DFT results

## Co3NiGa4Ge4 (space group I-42m)
DFT (PBEsol) results
remark: not the ground state
ΔH_mix relative to CoGaGe (P4/nmm) and NiGaGe (P4/nmm): 5.069 meV/atom
ν_H: 0.278
isotropic aggregate V_P: 5.312 km s⁻¹
shear sound speed (polycrystalline): 2.946 km s⁻¹
Debye characteristic temperature from elastic data: 405.1 K